Simulation summary

According to r²SCAN+rVV10, tetragonal NiPd₂Ta (space group P4/mmm, #123) (biaxially strained by -1.2% in the (001) plane) has a net magnetic moment μ of 0.2 μ_B/atom.

At the r²SCAN+D3(BJ) level, monoclinic Ca₄Se₅Sr₂Te (space group C2, #5) (remark: doubtful: it includes the strain energy of another functional's geometry) shows an E_mix (ref. SrCa₂Te₃ and SrCa₂Se₃, both Immm) of 13.80 meV per atom.

According to hybrid DFT (HSE06), tetragonal O₅Sc₂Sr₂ (space group P4/mmm, #123) has a volume per atom of 14 Å3/atom.

At the DFT-LDA level, tetragonal B₂GeSe₄ (space group I422, #97) shows a calculated band gap of 1.0 eV.

According to DFT (PBEsol), orthorhombic Co₃Ni₂Pt₃ (space group Fmmm, #69) has a νH of 0.293, a vL (polycrystal) of 5.234 km s⁻¹, a polycrystalline shear wave velocity of 2.833 km s⁻¹ and an elastic-constant Debye temperature TD of 406.9 K.

According to hybrid DFT (HSE06), chalcopyrite AgAlS2 (space group I-42d) has a calculated band gap of 3.2 eV. When AgAlS2 (I-42d) is measured, the band gap is 3.13 eV (chalcopyrite).

According to hybrid DFT (HSE06), GaAlAsSb (space group Pmc21) has a distance from antimony to the furthest atom in its first coordination sphere of 2.651 Å.

At the DFT (PBEsol) level, cubic Hf₂TaZr (space group Fm-3m, #225) shows an average DOS within approximately ±0.2 eV of the Fermi level of 1.821 states/eV per atom and an average Fermi velocity of 3.672 10⁵ m/s.

According to B3LYP, orthorhombic Cu₂S₃Si (space group Cmc2₁, #36) (-2% axial strain in the [100] direction) has a volume per atom of 19 Å3/atom.

According to r²SCAN+rVV10, monoclinic NbO₆Sr₂Zr (space group Pm, #6) (cell parameters taken from Sr₂ZrTiO₆) has an average DOS within approximately ±0.2 eV of the Fermi level of 0.227 states/eV per atom.

At the r²SCAN+rVV10 level, Bi2Te3 (space group Cm) shows a calculated band gap of 0.6 eV. When Bi2Te3 (rhombohedral) is measured, the band gap is 0.15 eV (approximate).

At the r²SCAN+rVV10 level, triclinic PdPtS₈Sn₂ (space group P-1, #2) shows a hole effective mass (harmonic mean over directions) of 0.653 m₀.

At the HSE12s level, NbMnRuIr (space group F-43m) (+0.5% biaxial strain in the (111) plane) shows a calculated band gap of 0.0 eV.

At the PET-OMat-S+D3(BJ) (machine-learned potential) level, rhombohedral Cu₃K₃P₂ (space group R-3m, #166) (at 2 GPa) (remark: without LO-TO splitting) shows a highest-frequency Γ mode without LO–TO splitting of 393 1/cm.

At the DFT (PBEsol) level, tetragonal Br₂Li₄O (space group I4/mmm, #139) (+2.25% axial strain in the [110] direction) shows a lowest zone-center optical phonon frequency (negative if imaginary) of 82.21 1/cm.

At the r²SCAN+D3(BJ) level, monoclinic SSc₂Se₂ (space group C2/m, #12) (remark: doubtful) shows an electron effective mass m* of 0.42 m₀.

At the hybrid DFT (HSE06) level, Ta2O5 (space group C2/m) (+2% biaxial strain in the (100) plane, other dimensions held) shows a calculated band gap of 4.1 eV. Experiment gives unstrained Ta2O5 (phase not stated) a band gap of 4.0 eV.

According to DFT (PBEsol), orthorhombic HfNb₆Ti (space group Cmmm, #65) (remark: without LO-TO splitting) has a highest-frequency Γ mode without LO–TO splitting of 209 1/cm.

At the DFT (r2SCAN) level, tetragonal Ag₂CuSbTe₄ (space group I-42m, #121) (remark: without LO-TO splitting) shows a highest-frequency Γ mode without LO–TO splitting of 170 1/cm.

According to DFT (r2SCAN), orthorhombic AgAuZr₂ (space group Pmmm, #47) has a ΔEf of -0.3 eV/atom.

According to hybrid DFT (HSE06), orthorhombic CuRuZr₄ (space group Cmmm, #65) has a calculated band gap of 0.0 eV.

According to HSE06+D3(BJ), IrTeCl (space group P3m1) has a ΔEf of -0.4 eV/atom.

At the hybrid DFT (HSE06) level, orthorhombic AlCuNi (space group Cmcm, #63) (biaxially strained by -2.4% in the (010) plane) shows an average DOS within approximately ±0.2 eV of the Fermi level of 0.216 states/eV per atom, a strain energy Es of 13.32 meV per atom and an average in-plane stress (σxx + σyy)/2 (tensile > 0) of -7.935 GPa.

At the r²SCAN+D3(BJ) level, tetragonal KMg₂RbSb₂ (space group P4mm, #99) shows a static relative permittivity of 11.

According to rVV10, trigonal Ga₄S₃Te (space group P3m1, #156) (biaxially strained by -0.75% in the (0001) plane) (remark: without LO-TO splitting) has a highest-frequency Γ mode without LO–TO splitting of 321 1/cm.

According to DFT (r2SCAN), tetragonal AgPdSc₂ (space group P4/mmm, #123) has a phonon contribution to the basal-plane electrical resistivity at 300 K of 16.98 μΩ cm, a phonon contribution to the c-axis resistivity at 300 K of 17.67 μΩ cm, a λe-ph of 0.451 and an electron mean free path at 300 K of 5.006 nm.

At the DFT (PBEsol) level, orthorhombic Mg₂O₅Te (space group Cmcm, #63) shows a volume per atom of 12 Å3/atom.

At the MS-B86bl level, cubic LiPtTiTl (space group F-43m, #216) shows an electron effective mass m* of 2.96 m₀.

According to optB88-vdW, orthorhombic AgPdSc (space group Cmcm, #63) (remark: doubtful: it includes the strain energy of another functional's geometry) has a ΔEf of -0.6 eV/atom.

According to r²SCAN+SOC, tetragonal GeMgS₄Zn (space group I-4, #82) has a volume per atom of 22 Å3/atom.

According to WC, L21 AlCo₂Nb has a net magnetic moment μ of 0.5 μ_B/atom. Experiment gives it a saturation moment per atom of 0.338 μB (at 4.2 or 5 K).

At the DFT (PBEsol) level, TaMoCN (space group R3m) shows a volume per atom of 11 Å3/atom.